Simulation summary

According to ωB97M-V/C-PCM//B3LYP-D4, the aqueous cleavage of the Ge-O bond of GeCl3-OGeH3 (a cluster model of GeO2) by HF (3 further explicit waters, etchant at 1 mol/L, associative path) (remark: this method missed its lab check) has a relative Gibbs energy of the pre-reactive complex (25 °C, separated reactants as zero) of 41.3 kJ/mol, a G_rel of the 1st TS (Ge–F formation with 2-fold H transfer, 25 °C, separated reactants as reference) of 41.8 kJ/mol, a Gibbs free energy at 25 °C of adduct intermediate Int1 referenced to the infinitely separated reactants of 25.1 kJ/mol, a ΔG(separated reactants → TS2) for Ge–O bond formation with transfer of H at 25 °C of 42.3 kJ/mol, a free energy of intermediate 2 (an adduct) with respect to the isolated reactants at 25 °C of 3.9 kJ/mol and a relative Gibbs energy of TS3 (Ge-O scission and H transfer, 25 °C, separated reactants = 0) of 47.8 kJ/mol.

At the ωB97M-V//ωB97X-D3(BJ) level, gaseous MoF2 (name: molybdenum difluoride) shows a lowest-energy spin multiplicity of 5.

At the harmonic transition-state theory on RPBE//rev-vdW-DF2 level, Al(CH₃)₂Cl(ads) → Al(CH₃)Cl(ads) + CH₃(ads) on θ-CuAl₂(001) (Al termination, CH₃ precoverage 6.8 nm⁻²) (slab cell with a surface area of 1.46 nm²) (remark: the surface itself rearranges; the layer rearranges into a higher form than its reference, and a lower one may exist; may be too fast, as any rise to the separated fragments isn't counted) shows a log₁₀ of the reaction probability per gas-surface collision at 300 °C, without blocking by the layer of -31.4.

According to PBEsol on rescaled r²SCAN geometries, a freestanding (110) thin film (t = 0.68 nm) of WSi₂ (tungsten disilicide) in No. 139 (slab of 3 atomic layers, ordered Cl adlayer (5.6 atoms/nm²) on the top surface, 300 K, transport along [11̄1̄]) (remark: not checked against measurements) has a ballistic conductance per width G/W at -0.2 eV relative to the Fermi level of 3.54 G₀/nm, a ballistic conductance per width G/W at -0.1 eV relative to the Fermi level of 5.41 G₀/nm, a ballistic conductance per width G/W at +0.1 eV relative to the Fermi level of 4.55 G₀/nm and a ballistic conductance per width G/W at +0.2 eV relative to the Fermi level of 3.97 G₀/nm.

At the r2SCAN meta-GGA level, Pdᵢ in α-quartz silica (in the lowest-energy configuration along its migration path) (remark: a rival form or path lies close; the supercell may bias an open shell's anisotropy; not checked against measurements) shows a lowest principal value of the elastic dipole tensor for q = +1, EF = E_VBM (positive = expansive) of 1.0 eV, an intermediate principal value of the force dipole tensor (elastic dipole, positive for dilation of the crystal) in the +1 charge state, EF at the valence band top of 2.1 eV and a maximum principal elastic dipole, charge +1, EF − E_VBM = 0 (positive for expansion) of 6.2 eV.

At the rev-vdW-DF2//r²SCAN+rVV10 level, tricarbonyl(trimethylenemethane)ruthenium adsorbed on a full inhibitor layer of hexanethiol (bound by HexSH → C6H13S* + ½ H2; 6.1 per nm²), less one molecule per cell, on clean Cu(111) (in-plane cell area 1.48 nm²) (remark: not checked against measurements) shows a molecular adsorption energy (negative if bound) of -0.49 eV.

According to r²SCAN+rVV10, F substituting for O at the 180° domain wall on (010) in ferroelectric orthorhombic (Pca2_1) HfO₂ (+1 charge state, 4-coordinated O site, defect position (0.25, 0.25, 0.25) in the nonpolar parent cell, 1 defect/53 Å² of wall, tetragonal mode changing sign across the wall with polar layers in register, local Pbca structure) (remark: not checked against measurements; uncorrected for its images' field, which can attract the wall) has a defect–domain-wall binding energy (positive = attractive) of 0.000 eV and an energy difference between the two domains (absolute value) of 0.000 eV.

At the PBEsol ΔSCF on HSE06 geometries level, a Si atom (bonded to 1 H at 1.53 Å and 4 O at 1.70 to 1.74 Å; bonded to the added H; 0.6 Å into the amorphous SiO2 from the interface) at interstitial H (charge -1; 0.8 Å into the amorphous SiO2 from the interface) in a stack of monoclinic HfO2(001) on amorphous SiO2 (remark: atoms' shifts narrowly missed their lab check; one small model of the interface; the frozen core made Si's shifts 12% too large in test molecules) shows a Si 2p chemical shift relative to the same atom in the absence of the defect of -1.02 eV, an initial-state term of ΔEB(Si 2p) relative to the same atom in the defect-free model of -0.76 eV and a final-state (screening) contribution to the Si 2p binding energy shift relative to the same atom in the defect-free structure of -0.26 eV.

At the r2SCAN meta-GGA level, Al on Hf's site next to Sn on Hf's site in monoclinic HfO2 in P21/c (charge -1) (remark: such values missed their lab check) shows an O 1s BE shift vs. defect-free bulk in the initial-state approximation (single atom 3.1 Å from the defect centre, higher-valued of 2 environments at this distance) of -0.08 eV, an initial-state O 1s core-level shift ΔEB with respect to the perfect crystal for the atom at 3.2 Å from the defect centre of -0.86 eV, an initial-state O 1s core-level shift ΔEB with respect to the perfect crystal for the atom at 3.4 Å from the defect centre of -0.46 eV, an initial-state O 1s core-level shift ΔEB with respect to the perfect crystal for the atom at 3.9 Å from the defect centre of -0.33 eV, an initial-state ΔEB(O 1s), defective minus perfect crystal, for a single atom 4.0 Å from the defect centre (lower signed value of 2 site types there) of -0.54 eV and an O 1s BE shift vs. defect-free bulk in the initial-state approximation (single atom 4.0 Å from the defect centre, higher-valued of 2 environments at this distance) of -0.17 eV.

According to r²SCAN+rVV10//rev-vdW-DF2, the reaction Mo((CH3)3CNH)(NH3)* → Mo((CH3)3CNH)(NH2)* + H* on Mo/N-terminated β-Mo2N(001) (remark: the same calculation in rev-vdW-DF2 missed its lab check; the program warned about an electronic state) has an intrinsic activation energy of the surface step, from the adsorbed reactant of 0.59 eV.

At the LAK on r²SCAN geometries level, a Ga atom (with a share of the trapped electrons; neighbours O at 1.87, 1.90 and 1.91 Å; nearest metal In at 2.73 Å; 1.7 Å from the defect) at an O vacancy (charge 0; the missing O was bonded to 2 In, 1 Ga and 1 Zn; nearest metals In at 1.4 Å, Ga at 1.7 Å, Zn at 2.5 Å, In at 2.5 Å and In at 3.7 Å) in amorphous In-Ga-Zn oxide (In:Ga:Zn = 3:1:1) (remark: such values missed their lab check; a learned potential made the glass) shows a ⁷¹Ga QCC (C_Q) of 12.7 MHz and a ηQ of 0.48.

At the r²SCAN+rVV10 with HSE06 band edges level, In_Mo in 2H-molybdenum diselenide (under the most favourable growth conditions for the dopant, Δμ_In = -1.68 eV and Δμ_Mo = -2.27 eV relative to the elemental phases) (remark: not converged with the cell's size; not checked against measurements) shows a defect formation energy at the valence band maximum (q = +1) of 3.62 eV.